DFT results

amorphous In-Ga-Zn oxide (In:Ga:Zn = 2:1:2), O atom (bonded to 1 In and 3 Zn; 3.50 Å from the defect) at an O vacancy (charge 0; the missing O was bonded to 2 In and 2 Zn; nearest metals Zn at 1.6 Å, Zn at 1.7 Å, In at 1.9 Å, In at 2.6 Å and Ga at 3.4 Å) / LAK on r²SCAN geometries (remark: such values missed their lab check; a learned potential made the glass) / nuclear quadrupole coupling constant C_Q of ¹⁷O: -2.21 MHz
an O vacancy with added H near the interface of amorphous SiO2 on amorphous InGaZnO4, 5.6 Å into the amorphous SiO2 from interface 1 / HSE06 (remark: one site in one model; the passivant doesn't stay bonded at the defect; its depth differs with its charge; not checked against measurements) / energy released on binding a free H atom, with the defect in charge state +2 both before and after: 1.87 eV
bare Au(111) surface, ordered monolayer of the alkyne C10H18 (R-C≡CH → RCC* + ½ H2, R = octyl), 3.92 × 10¹⁴ molecules/cm², 2 per cell / BEEF-vdW on rev-vdW-DF2 geometries (remark: this kind of calculation missed its lab check; such changes were mostly too negative; without the herringbone reconstruction) / change in work function after coating (Δφ): -1.74 eV
Si-terminated ZrSi2(021) surface with one Si atom at 0.4 Å depth replaced by P, axes c < a < b / r²SCAN+rVV10 on rescaled rev-vdW-DF2 geometries (remark: the same calculation in rev-vdW-DF2 missed its lab check on pure metals) / ΔE for host + PH3(g) → host with P in place of one Si + 3/2 H2(g) + Si(s): -1.30 eV / E_seg (vs. equivalent site 5.3 Å deep, negative when this site is preferred): -0.79 eV
clean Ru(0001) surface, reaction Hf(NMe2)4 → Hf(NMe2)3* + NMe2* (Hf(NMe2)4 = tetrakis(dimethylamido)hafnium) at a full inhibitor layer of trimethoxy(propyl)silane (bound by Si(nPr)(OMe)3 → SiC6H15O3* + ½ H2; 1.9 per nm²), lateral cell area 1.57 nm², under 10 Pa of gas / transition-state theory on rev-vdW-DF2//r²SCAN+rVV10 (remark: not checked against measurements; from a constrained structure, not a true saddle; the final products' energy is unknown; with estimated vibrations) / common logarithm of the net per-site reaction rate in s⁻¹ at 150 °C, competition from other reactions ignored: -32.2 / common logarithm of the net per-site reaction rate in s⁻¹ at 250 °C, competition from other reactions ignored: -27.4 / common logarithm of the net per-site reaction rate in s⁻¹ at 350 °C, competition from other reactions ignored: -24.0
reaction Al(Cp)* → Al* + (Cp)* on Al-terminated θ-CuAl2(001) precovered with 10.9 Al per nm², simulation cell of 1.46 nm² in the surface plane / RPBE//rev-vdW-DF2 (remark: it binds differently on the clean surface; the clean surface's value is doubtful) / difference in gas-referenced transition-state energy between the covered and clean surfaces (covered − clean): -0.43 eV
amorphous Al2O3 with 7.2 OH per nm², GaCl3 adsorbed on a full inhibitor layer of (dimethylamino)trimethylsilane (bound by SiMe3(NMe2) + H* → SiC3H9* + C2H7N; 2.7 per nm²), less one molecule per cell,, 1.11 nm² cell / transition-state theory on ωB97M-V//r²SCAN+rVV10 (remark: not checked against measurements; one patch of a glass that a learned potential made; the slab has a lower form; with estimated vibrations) / Arrhenius activation energy of molecular desorption at 250 °C: 2.10 eV / log10 of the first-order rate constant for molecular desorption in s⁻¹ at 150 °C: -6.6 / log10 of the first-order rate constant for molecular desorption in s⁻¹ at 250 °C: -1.8 / log10 of the first-order rate constant for molecular desorption in s⁻¹ at 350 °C: 1.5
Ga2O3 in the amorphous phase, O atom (neighbours Ga at 1.77 Å (which has 4 O), Ga at 1.78 Å (3 O); 3.28 Å from the defect) at an O vacancy (charge +1; the missing O was bonded to 4 Ga; nearest metals Ga at 1.7 Å, Ga at 2.1 Å, Ga at 2.2 Å, Ga at 2.3 Å and Ga at 3.3 Å) / r²SCAN (remark: not checked against measurements; a learned potential made the glass; this form is never the stable one in HSE06) / ¹⁷O isotropic hfcc: -26.9 MHz / ¹⁷O HFC tensor principal value of least magnitude: -16.3 MHz / intermediate-magnitude principal value of the ¹⁷O hyperfine tensor: -17.3 MHz / largest-magnitude principal component of the oxygen-17 hyperfine interaction: -47.1 MHz
cobalt disilicide (Fm-3m, #225), silicon on the cobalt site / RPBE + dilute-defect thermodynamics with r²SCAN vibrations (remark: not checked against measurements; the vibrations may not be converged with the k-points) / lg cd at thermal equilibrium, 400 °C, stoichiometric material, cd per lattice site: -6.8 / log10 of the equilibrium defect concentration per lattice site at 400 °C with 0.2 at.% excess Co: -12.3 / log10 of the equilibrium defect concentration per lattice site at 400 °C with 0.2 at.% excess Si: -2.7
gaseous i-Si4H10, name: isotetrasilane / binary-encounter-Bethe (BEB) theory on Hartree-Fock orbitals with an ωB97M-V threshold (remark: not checked against measurements) / total electron impact ionisation cross-section at 70 eV: 16.9 Å² / total electron impact ionisation cross-section at 100 eV: 15.6 Å² / total electron impact ionisation cross-section at 200 eV: 11.4 Å² / total electron impact ionisation cross-section at 500 eV: 6.25 Å² / total electron impact ionisation cross-section at 1000 eV: 3.68 Å²
diamond cubic Si (Fd-3m), Sn on Si's site next to interstitial C, charge +1, spin 1/2, about Cs symmetry, nucleus: Sn with 4 Si at 2.55 to 2.70 Å, part of the defect, 3.88 Å from the atom with the most spin / HSE06 (remark: sensitive to the k-mesh) / site spin magnetisation (Voronoi-cell integration): 0.000 electrons / site-projected net spin of p character (PAW sphere): -0.001 electrons
solid Si3NH9 (SMILES [SiH3]N([SiH3])[SiH3]), molecular solid, space group: P-1, formula units per primitive cell: 2 / rev-vdW-DF2 (remark: this method missed its lab check on differences between like compounds) / ZPE(gas) − ZPE(crystal): -4.5 kJ/mol
gas-phase reaction ZnCl(OSiH3) → Zn(OSiH3) + Cl / a collision-limit estimate on CCSD(T)//PBE0-D3(BJ) (remark: not checked against measurements) / maximum possible log10 k∞ at 200 °C, k∞ in s⁻¹: -31.3 / maximum possible log10 k∞ at 300 °C, k∞ in s⁻¹: -22.9 / maximum possible log10 k∞ at 400 °C, k∞ in s⁻¹: -17.0
ditungsten nitride (I4_1/amd, #141), randomly distributed W vacancies, defect-to-lattice-site ratio 12.0:100, corresponding to 18% of the tungsten positions / PBEsol / Fermi-level DOS per atom: 0.43 states/(eV atom)
copper, DFT-r2SCAN optimised crystal structure / r²SCAN + Boltzmann transport with a constant relaxation time (remark: this method missed its lab check on Hall coefficients for a constant mean free path) / ordinary Hall effect (OHE) coefficient at 295 K (weak field, negative for electrons): -0.452 ×10⁻¹⁰ m³/C
amorphous In-Zn oxide (In:Zn = 1:3), Zn atom (neighbours O at 1.97, 1.97, 2.00 and 2.04 Å; nearest metal Zn at 2.87 Å; 3.69 Å from the defect) at an O vacancy (charge +2; the missing O was bonded to 3 In and 1 Zn; nearest metals In at 2.0 Å, In at 2.2 Å, In at 2.6 Å, Zn at 2.8 Å and Zn at 2.9 Å) / HSE06 ΔSCF on r²SCAN geometries (remark: not checked against measurements; a learned potential made the glass; includes a lasting rearrangement of the glass; without the cell's charged background, about 0.2 eV higher per unit of positive charge) / EB(Zn 2p) − ⟨EB(Zn 2p, defect-free film)⟩: 0.11 eV
a-In–Ga–Zn–O with cation ratio In:Ga:Zn = 1:3:6, Zn atom (bonded to 3 O and 1 H; to 4 O without the defect; 1.78 Å from the defect) at an O vacancy holding one H (charge +1; as H on metal; the missing O was bonded to 1 In, 1 Ga and 2 Zn; nearest metals Ga at 1.9 Å, Zn at 2.0 Å, Zn at 2.4 Å, In at 2.8 Å and Zn at 3.6 Å) / r²SCAN (remark: not checked against measurements; a learned potential made the glass; without the cell's charged background, about 0.2 eV higher per unit of positive charge; with the core hole its sign may differ) / ΔEB(Zn 1s, initial state) with respect to the pristine-film Zn average: 1.08 eV / initial-state zinc 1s core-electron binding energy minus that of the same atom without the defect: 0.86 eV
diffusion of the Si vacancy along the coincidence interface of tetragonal MoSi2(110) with Si-terminated 3C-SiC(111), lattices matched 4:9 by surface cells, in-plane rotation 0.1°, SiC lattice strained to fit by -2% and -2.3% / RPBE (remark: the same calculation in r2SCAN missed its lab check; an idealized interface) / [-111] migration barrier: 0.94 eV / migration energy in the plane, orthogonal to [-111]: 0.94 eV / lowest-direction migration energy relative to bulk: 0.41 eV / migration barrier in the easiest direction minus the bulk's, plus the segregation energy: -0.53 eV
tantalum (Im-3m, #229), one-dimensional strain normal to (110), laterally clamped / r²SCAN (remark: past the first instability in r2SCAN) / length of the most stretched Ta–Ta bond at 9% tensile strain: 3.034 Å / length of the most stretched Ta–Ta bond at 12% tensile strain: 3.093 Å / length of the most stretched Ta–Ta bond at 15% tensile strain: 3.153 Å / length of the most stretched Ta–Ta bond at 18% tensile strain: 3.213 Å / length of the most stretched Ta–Ta bond at 21% tensile strain: 3.273 Å / length of the most stretched Ta–Ta bond at 24% tensile strain: 3.334 Å
hydroxyl-covered anatase TiO2(001) with a terminal OH density of 4.7 × 10¹⁴ cm⁻², C atom (in C2H6In; bonded to 3 H and In; one of 2 alike) of the adsorbed product of the step O-H* + InMe3 → O-InMe2* + CH4, θ = 0.78 nm⁻² / r²SCAN ΔSCF on r²SCAN+rVV10 geometries (remark: not checked against measurements; the real surface's full reconstruction is left out; the product may have lower forms) / shift in carbon 1s binding energy from that of carbon bonded to 3 H and In in trimethylindium vapour: -0.52 eV / initial-state part of the C 1s shift (relative to C bonded to 3 H and In in gaseous InMe3): 0.57 eV / final-state (screening) part of the C 1s shift (relative to C bonded to 3 H and In in gaseous InMe3): -1.09 eV
NH3* + F* → NH2* + HF* on γ-TiAl(110) (Al termination) / r²SCAN+rVV10//rev-vdW-DF2 (remark: the same calculation in rev-vdW-DF2 missed its lab check; a lower minimum lies just before the saddle; the slab's lower magnetic state isn't used) / Ea relative to separately adsorbed reactants: 1.68 eV
Pd2In (Pnma), r2SCAN structure, axes b < a < c / HSE06 / specific Sharvin conductance, (001) plane: 0.662 ×10¹⁵ S/m² / specific Sharvin conductance, (100) plane: 0.433 ×10¹⁵ S/m² / specific Sharvin conductance, (010) plane: 0.594 ×10¹⁵ S/m² / specific Sharvin conductance, (110) plane: 0.548 ×10¹⁵ S/m² / specific Sharvin conductance, (101) plane: 0.494 ×10¹⁵ S/m² / specific Sharvin conductance, (011) plane: 0.650 ×10¹⁵ S/m²
Ir5Mg2SiB2 (P4/mbm, #127), DFT-r2SCAN optimised crystal structure / LAK + Boltzmann transport with a constant mean free path (remark: not checked against measurements) / orbital contribution to the transverse MR ratio (3-axis avg., B·λ = 100 T·nm): 3.6 % / orbital contribution to the transverse MR ratio (3-axis avg., B·λ = 1000 T·nm): 82 % / relative resistivity change from orbital motion in a longitudinal magnetic field, averaged over three axes at Bℓ = 100 T nm: 2.5 % / relative resistivity change from orbital motion in a longitudinal magnetic field, averaged over three axes at Bℓ = 1000 T nm: 43 %
Br2-induced oxidation in water of the Ge–S linkage in a GeH2(OH)–SGeH3 cluster representing GeS2, +3 explicit H₂O, c(etchant) = 1 mol/L, stepwise oxidation, alternative to the most favorable path found / ωB97M-V/C-PCM//B3LYP-D4 (remark: this method missed its lab check; rough, as a constrained structure stands in for a saddle; the vibrations don't confirm a saddle) / Gibbs energy of activation at 25 °C taken as the largest increase from the reactants or any preceding minimum: 41.1 kJ/mol